- Mg3Zn2CdCl6 [#12]: GGA-PBEsol (remark: doubtful: it relaxed to a cell whose proportions differ from the given one's by over 8%) one-third of the trace of the high-frequency dielectric tensor 9.514, direction-averaged n(0) 3.085
- Zn3CdIn2P2N8 [P1]: r2SCAN+D4 one-third of the trace of the high-frequency dielectric tensor 5.568, direction-averaged n(0) 2.360
- KAgC2N2 [#12]: GGA-PBEsol one-third of the trace of the high-frequency dielectric tensor 2.444, direction-averaged n(0) 1.563 [experiment: KAgC2N2 (P-31c): refractive index 1.63 (at 589 nm, along c, 298 K)]
- Mg5ZnS2Te4 [#8]: GGA-PBEsol one-third of the trace of the high-frequency dielectric tensor 5.725, direction-averaged n(0) 2.393
- Mg2ScNbO6 [#225]: GGA-PBEsol (remark: doubtful) one-third of the trace of the high-frequency dielectric tensor 5.389, direction-averaged n(0) 2.321
- cubic YOH [#216]: r2SCAN+D3(BJ) one-third of the trace of the high-frequency dielectric tensor 4.394, direction-averaged n(0) 2.096, birefringence n_∥ − n_⊥ relative to the optic axis 0.000
- CsKWO2F4 [#8]: r²SCAN one-third of the trace of the high-frequency dielectric tensor 2.445, direction-averaged n(0) 1.563
- ordered Cd0.2Zn0.8S0.4Te0.6 [#8]: GGA-PBEsol (remark: doubtful) one-third of the trace of the high-frequency dielectric tensor 8.123, direction-averaged n(0) 2.850
- Ba2WO5 [#62], [100] axis strained uniaxially by +3.6%: GGA-PBEsol one-third of the trace of the high-frequency dielectric tensor 4.559, direction-averaged n(0) 2.135
- SrZrPb2O7 [#5]: AM05 (remark: doubtful) one-third of the trace of the high-frequency dielectric tensor 6.216, direction-averaged n(0) 2.493
- Ag2ZnSnS4 [#7]: r²SCAN (remark: doubtful) one-third of the trace of the high-frequency dielectric tensor 6.554, direction-averaged n(0) 2.560
- CsRbH2Se2 [P1]: GGA-PBEsol one-third of the trace of the high-frequency dielectric tensor 3.198, direction-averaged n(0) 1.788
- FrK4Br5 [#71], [010] axis strained by +3.6%, remaining dimensions unchanged: HLE16 one-third of the trace of the high-frequency dielectric tensor 2.057, direction-averaged n(0) 1.434
- TlGaCl2F4 [#12]: r2SCAN+D3(BJ)-ATM one-third of the trace of the high-frequency dielectric tensor 3.196, direction-averaged n(0) 1.788
- BeZn3Te4 [#215]: r2SCAN+D3(BJ)-ATM one-third of the trace of the high-frequency dielectric tensor 7.583, direction-averaged n(0) 2.754, birefringence n_∥ − n_⊥ relative to the optic axis 0.000
- ordered Sc0.25In0.5Ga0.25N [#12]: r2SCAN+D3(BJ) one-third of the trace of the high-frequency dielectric tensor 8.619, direction-averaged n(0) 2.936
- Ca3ZnO4 [#221]: GGA-PBEsol (remark: doubtful) one-third of the trace of the high-frequency dielectric tensor 4.917, direction-averaged n(0) 2.217
- Sr2HfS4 [Pbam]: r2SCAN+D3(BJ) one-third of the trace of the high-frequency dielectric tensor 5.388, direction-averaged n(0) 2.321
- ordered Cs0.5K1.5AgAs [#6]: r²SCAN one-third of the trace of the high-frequency dielectric tensor 6.192, direction-averaged n(0) 2.489
- Rb2HfIBr5 [#107]: GGA-PBEsol one-third of the trace of the high-frequency dielectric tensor 3.668, direction-averaged n(0) 1.915, birefringence n_∥ − n_⊥ relative to the optic axis 0.039
- Y2H2SOSe2 [#6]: r2SCAN+D3(BJ) one-third of the trace of the high-frequency dielectric tensor 5.452, direction-averaged n(0) 2.335
- ordered Si0.25Ge0.75N [#6]: r2SCAN+D3(BJ) one-third of the trace of the high-frequency dielectric tensor 5.570, direction-averaged n(0) 2.360
- MgHfSiO5 [#9], pressure: 4 GPa: SOGGA one-third of the trace of the high-frequency dielectric tensor 3.417, direction-averaged n(0) 1.849
- Rb2HgGeSe4 [I-4]: GGA-PBEsol (remark: doubtful) one-third of the trace of the high-frequency dielectric tensor 6.295, direction-averaged n(0) 2.509
- CsInBr3 [#44]: SG4 one-third of the trace of the high-frequency dielectric tensor 2.954, direction-averaged n(0) 1.719
- KCdSbBr3Cl3 [P1]: r²SCAN one-third of the trace of the high-frequency dielectric tensor 3.380, direction-averaged n(0) 1.838
- ordered MgSiP0.5Sb0.5As [#5], under biaxial strain of +1.5% in the (001) plane: r²SCAN (remark: doubtful) one-third of the trace of the high-frequency dielectric tensor 9.317, direction-averaged n(0) 3.052
- RaMg2TeS2 [#71], lattice fixed to that of RaMg2SeS2: GGA-PBEsol (remark: doubtful) one-third of the trace of the high-frequency dielectric tensor 6.223, direction-averaged n(0) 2.494
- Ac2NTeI [#12]: GGA-PBEsol (remark: doubtful) one-third of the trace of the high-frequency dielectric tensor 6.969, direction-averaged n(0) 2.640
- CsMg4P2As [P4/mmm]: SG4 (remark: doubtful) one-third of the trace of the high-frequency dielectric tensor 7.134, direction-averaged n(0) 2.671
- Y6WO12 [R-3]: r2SCAN+D3(BJ) one-third of the trace of the high-frequency dielectric tensor 4.215, direction-averaged n(0) 2.053, birefringence n_∥ − n_⊥ relative to the optic axis -0.052
- Rb2PdCd2Cl8 [C2/m]: r2SCAN+D3(BJ)-ATM one-third of the trace of the high-frequency dielectric tensor 3.294, direction-averaged n(0) 1.815